{"compound": "W3MoSSe7", "space_group": "P3m1, no. 156", "system": "+2% biaxial strain in the (0001) plane, other dimensions held", "method": "optB88-vdW", "theoretical energy band gap [eV]": 0.56}
{"compound": "CsO", "space_group": "Immm", "method": "HSE06@PBE", "theoretical energy band gap [eV]": 3.44}
{"compound": "TiGeN2O", "space_group": "Cm, no. 8", "system": "+3% shear strain between [001] and [010]", "method": "r2SCAN meta-GGA", "theoretical energy band gap [eV]": 2.47}
{"compound": "ScGaN2", "space_group": "P4/mmm", "system": "on the lattice of ScAlN2", "method": "HSE06 hybrid DFT", "theoretical energy band gap [eV]": 0.98}
{"compound": "Al2NP", "space_group": "R3m, no. 160", "system": "+3.38% shear strain between [0001] and [1-100]", "method": "PBEsol0", "theoretical energy band gap [eV]": 0.82}
{"compound": "SnZnSSe", "system": "isolated sheet, +2% uniaxial strain in its plane, at right angles to a shortest lattice vector, other dimensions held", "method": "HSE06 hybrid DFT", "theoretical energy band gap [eV]": 0.84}
{"compound": "spinel sodium wolframate", "method": "HSE06@PBE", "theoretical energy band gap [eV]": 6.49}
{"compound": "α-selenium(I) bromide", "system": "+1.6% biaxial strain in the (010) plane, other dimensions held", "method": "HSE06@PBE", "theoretical energy band gap [eV]": 1.66}
{"compound": "Ti2ZrS3Se3", "space_group": "P3m1, no. 156", "system": "+4.5% uniaxial strain along [1-100]", "method": "r2SCAN meta-GGA", "theoretical energy band gap [eV]": 0.00}
{"compound": "beta-disodium disulfide", "system": "+0.5% biaxial strain in the (0001) plane", "method": "DFT (PBE)", "theoretical energy band gap [eV]": 1.22}
{"compound": "CdZn2O3", "space_group": "Imm2", "system": "-1.5% biaxial strain in the (001) plane", "method": "HSE06@PBE", "theoretical energy band gap [eV]": 1.72}
{"compound": "Ba2NbSnO6", "space_group": "Pmm2, no. 25", "method": "DFT (PBE)", "theoretical energy band gap [eV]": 0.00}
{"compound": "Cs2HgBiF6", "space_group": "Fm-3m", "system": "at 1 GPa", "method": "DFT (PBE)", "theoretical energy band gap [eV]": 0.00}
{"compound": "Cu2InGaSe4", "space_group": "I-4, no. 82", "system": "+1.5% biaxial strain in the (110) plane, other dimensions held", "method": "DFT (PBE)", "theoretical energy band gap [eV]": 0.00}
{"compound": "PbHfO2S", "space_group": "P4/mmm, no. 123", "method": "HSE06@PBE", "theoretical energy band gap [eV]": 2.04}
{"compound": "CsCNS", "space_group": "Pnma, no. 62", "system": "+1% biaxial strain in the (001) plane, other dimensions held", "method": "PBE+D3(BJ)", "theoretical energy band gap [eV]": 4.27}